Calculated properties

We ran HSE06 ΔSCF on r2SCAN geometries on a Ga atom (neighbours O at 1.85, 1.85 and 1.95 Å; H at 1.54 Å; nearest metal In at 2.95 Å; 1.54 Å from the defect) at an O vacancy holding one H (charge -1; as H on metal; the missing O was bonded to 1 In and 2 Ga; nearest metals In at 1.8 Å, Ga at 2.0 Å, Ga at 2.2 Å, Ga at 3.3 Å and Ga at 3.5 Å) in amorphous ternary oxide containing indium and gallium in a mole ratio of 1 to 5 (remark: not checked against measurements; a learned potential made the glass; metals trap two of the electrons, and in HSE06 such forms are almost never as stable as charge +1; without the cell's charged background, about 0.2 eV higher per unit of positive charge) and found that its XPS chemical shift ΔE<sub>b</sub> of the Ga 2p level relative to its mean in the defect-free film is -0.45 eV.